Calculated properties

When MgPdAu6 [I4/mmm] is calculated with DFT-PBEsol (remark: without LO-TO splitting), the top zone-centre optical mode is 258 cm-1.
When V5Se2S2 [C2/m] is calculated with DFT-PBEsol (remark: without LO-TO splitting), the top zone-centre optical mode is 417 cm-1.
When NiCu2Sn4 [R-3m] is calculated with PET-OMat-S (machine-learned potential) (remark: without LO-TO splitting), the top zone-centre optical mode is 227 cm-1.
We ran DFT-PBEsol on NbMo4 [Fmmm] (remark: without LO-TO splitting) and found that its top zone-centre optical mode is 260 cm-1.
We ran DFT-PBEsol on Mg6Y2Zr [P6/mmm] (remark: without LO-TO splitting) and found that its top zone-centre optical mode is 289 cm-1.
When TaRuCo2 [I4/mmm] is calculated with DFT-PBEsol (remark: without LO-TO splitting), the top zone-centre optical mode is 244 cm-1.
When PdAuIn2 [Fm-3m] is calculated with DFT-PBEsol (remark: without LO-TO splitting), the top zone-centre optical mode is 129 cm-1.
When TiPdZn2 [F-43m] is calculated with PET-MAD-S 1.6 (machine-learned potential) (remark: without LO-TO splitting), the top zone-centre optical mode is 242 cm-1.
We ran MACE-MPA-0 (machine-learned potential) on PdAu2Sn4 [C2/m] (remark: without LO-TO splitting) and found that its top zone-centre optical mode is 151 cm-1.
When TlSbTeO6 [P312] is calculated with SevenNet-0 (machine-learned potential) (remark: without LO-TO splitting), the top zone-centre optical mode is 606 cm-1.
We ran DFT-PBEsol on RuPd5GeSi2 [Amm2] (remark: without LO-TO splitting) and found that its top zone-centre optical mode is 388 cm-1.
When AgInGeO4 [I-4] is calculated with DFT-PBEsol (remark: without LO-TO splitting), the top zone-centre optical mode is 753 cm-1.